* CFLaN₂ (Cmcm): HSE06 formation energy per atom -1.8 eV/atom
* Be₅Fe (F-43m): r2SCAN magnetic moment per atom 0.0 μB per atom
* Au2Sb (P-3m1): r2SCAN+rVV10 formation energy per atom 0.0 eV/atom
* Cr₃Rh₇ (11-1) (C2/m): r2SCAN surface energy γ 2.5 J m-2
* C₆Ta₅Zr (C2/m): r2SCAN resistivity ρ at 300 K 22 μΩ·cm
* MgV3O8 (P21/c): r2SCAN+U Λ50 (r2SCAN+U phonon BTE, 300 K) 15.0 nm, relative weight of four-phonon processes in the scattering of heat-conducting phonons at room temperature (r2SCAN+U Boltzmann transport) 20.0 %
* Cu2ZnGeTe2Se2 (C2): r2SCAN+rVV10 lattice thermal conductivity κa at room temperature from r2SCAN BTE calculations 6.76 W m-1 K-1, b-axis lattice thermal conductivity at room temperature from the Boltzmann transport equation with r2SCAN 7.11 W m-1 K-1, κL along c at room temperature (r2SCAN-BTE) 7.34 W m-1 K-1, phonon mean free path at 50% cumulative lattice thermal conductivity at room temperature (BTE, r2SCAN) 134.6 nm, mean κ_lat at room temperature with no phonon–isotope scattering (r2SCAN phonon BTE) 7.11 W m-1 K-1, four-phonon (4ph) share of scattering among the phonons responsible for heat transport at room temperature from the Peierls–Boltzmann equation in r2SCAN 13.8 %
* BaCaSn (Pnma): full matrix elements in PBEsol, on HSE06's bands mobility of electrons from a full-matrix-element calculation 240 cm²/Vs, full-matrix-element hole mobility 40 cm²/Vs
* Al2IrO6 (P42/mnm): r2SCAN V/N 9 Å^3/atom
* Ho2CdH2 (I4/mmm): Meep, on r2SCAN 365 nm extinction ratio as a wire-grid polarizer 20.4 dB, TM transmittance of the wire-grid polarizer at 365 nm 64 %
* O₂₂Si₄Sr₄Ti₅ (C2/m): G₀W₀@r2SCAN (with r2SCAN's spin-orbit coupling added) computed Eg^dir (G0W0+SOC) 4.51 eV, lowest direct bandgap relative to the fundamental bandgap (one-shot GW with spin-orbit interaction) 0.01 eV
* CaPb₆Sn₂ (Immm): r2SCAN V/N 30 Å^3/atom
* ordered Mg₀.₂Zn₀.₈Te (I-4), temperature: 300: Boltzmann equation in r2SCAN+rVV10 mean κ_lat at room temperature obtained by solving the phonon Boltzmann equation with r2SCAN force constants 14.38 W m-1 K-1, lattice contribution to the thermal conductivity along the least conducting axis at room temperature, calculated by solving the BTE with the r²SCAN functional 13.96 W m-1 K-1, r2SCAN Boltzmann-transport lattice thermal conductivity anisotropy (highest/lowest direction) at room temperature 1.05, mean relative phonon linewidth at room temperature (BTE, r2SCAN) 1.04 %, coherence fraction κC/(κP + κC) at room temperature from r2SCAN BTE calculations 0.84 %
* F₇K₃Mn₂ (I4/mmm): Meep, on r2SCAN+U with the gap of HSE06 365 nm extinction ratio as a wire-grid polarizer 0.0 dB, TM transmittance of the wire-grid polarizer at 365 nm 97 %
* Al₂Ge₂O₇ (C2/c): DD-r2SCANH with spin-orbit coupling lowest direct band-to-band transition energy minus band gap in DD-r2SCANH 0.00 eV
* Y4Zr3O12 (P-1): perturbation theory (r2SCAN) ε_inf specified in the AMSET settings 4.2